crystal, symmetry, system, method, remark, result, experiment
ZnSnSbP, Cc, -, r2SCAN+rVV10 and r2SCAN, -, maximum e_33 over all directions 0.16 C/m²; piezoelectric coefficient d_33 maximized over crystal orientation 1.5 pC/N; max. shear d coefficient 2.0 pC/N; hydrostatic charge coefficient d_h (absolute value) 1.0 pC/N; maximum longitudinal piezoelectric voltage coefficient g_33* 9.8 mV m/N; maximum k_t² 0.1 %, -
CuPt-ordered InGaAs2, R3m, holes, HSE06 + spin-orbit coupling, -, maximum PF/τ at room temperature 6.3 ×10¹⁰ W/(m K² s); maximum PF/τ at 600 K 22 ×10¹⁰ W/(m K² s); maximum PF/τ at 900 K 44 ×10¹⁰ W/(m K² s), -
Y2Ti4O11, C2/c, -, r²SCAN, -, minimum titanium–oxygen bond distance d_min 1.75 Å; minimum yttrium–oxygen bond distance d_min 2.25 Å, -
InI, Cmcm, p-type transport, r2SCAN + spin-orbit coupling, -, thermoelectric power at room temperature and a carrier density of 1e+18 cm⁻³ 411 μV/K; thermoelectric power at room temperature and a carrier density of 1e+19 cm⁻³ 223 μV/K; thermoelectric power at room temperature and a carrier density of 1e+20 cm⁻³ 92 μV/K; thermoelectric power at room temperature and a carrier density of 1e+21 cm⁻³ 24 μV/K, -
LaYCrN4, P21/m, free carriers (electrons), r2SCAN + spin-orbit coupling, -, thermoelectric power at 600 K and a carrier density of 1e+18 cm⁻³ -688 μV/K; thermoelectric power at 600 K and a carrier density of 1e+19 cm⁻³ -490 μV/K; thermoelectric power at 600 K and a carrier density of 1e+20 cm⁻³ -292 μV/K; thermoelectric power at 600 K and a carrier density of 1e+21 cm⁻³ -104 μV/K, -
Sc3SnB, Pm-3m, holes, r2SCAN + spin-orbit coupling, "The undoped crystal's own electrons and holes change the coefficient by 10 μV/K or more up to 10²¹ per cm³ at 300 K, up to 10²¹ at 600 K and up to 10²¹ at 900 K, and the second set's often at heavier doping and lower temperature too. Those values hang on the overlap, and on giving electrons and holes the same relaxation time. r2SCAN can close a real gap. HSE06 gives these bands no gap", maximum PF/τ at room temperature 6.8 ×10¹⁰ W/(m K² s); maximum PF/τ at 600 K 15 ×10¹⁰ W/(m K² s); maximum PF/τ at 900 K 22 ×10¹⁰ W/(m K² s), -
Fe3AlSi2, P4/mmm, -, r²SCAN, -, root-mean-square displacement of iron along the c axis at 298 K 0.053 Å; root-mean-square displacement of iron perpendicular to the c axis at 298 K 0.053 Å; root-mean-square displacement of aluminum along the c axis at 298 K 0.059 Å; root-mean-square displacement of aluminum perpendicular to the c axis at 298 K 0.058 Å; root-mean-square displacement of silicon along the c axis at 298 K 0.060 Å; root-mean-square displacement of silicon perpendicular to the c axis at 298 K 0.059 Å, -
shandite Co3InSnS2, -, -, HSE06 + spin-orbit coupling, -, "Seebeck coefficient S (undoped, DOS scattering, 600 K) 461 μV/K; Seebeck coefficient S (undoped, DOS scattering, 900 K) 313 μV/K", -
grossite (CaAl4O7), -, -, r²SCAN, -, highest infrared-active longitudinal optical mode frequency 1021 1/cm, -
SbO2, Pna21, -, r²SCAN, -, ε_∞ 4.80; ε_ion 13.5; real part of the refractive index 2.19; birefringence 0.123; sub-bandgap reflectance 0.139; electronic polarizability 5.22 Å³ per formula unit, "refractive index 2 (cervantite, at 589 nm)"
ZnCr2O4, Fd-3m, T/K = 600, r2SCAN+U, -, 50% thermal conductivity accumulation frequency 78 1/cm; 90% thermal conductivity accumulation frequency 238 1/cm, -
La3MnGaS7, P63, -, r²SCAN, -, root-mean-square displacement of lanthanum along the c axis at 298 K 0.103 Å; root-mean-square displacement of lanthanum perpendicular to the c axis at 298 K 0.089 Å; root-mean-square displacement of manganese along the c axis at 298 K 0.098 Å; root-mean-square displacement of manganese perpendicular to the c axis at 298 K 0.104 Å; root-mean-square displacement of gallium along the c axis at 298 K 0.082 Å; root-mean-square displacement of gallium perpendicular to the c axis at 298 K 0.098 Å, -